First-principles data

Within r2SCAN on HSE06 geometries, an Os-for-In substitution in bixbyite In₂O₃ (defect charge +2, S = 3/2, In position (6 × O, d_avg = 2.18 Å), ~S₆ point symmetry) is found to have a net spin on all the In atoms of 0.10 electrons, a net spin on all the O atoms of 0.89 electrons and a net spin on all the Os atoms of 2.01 electrons.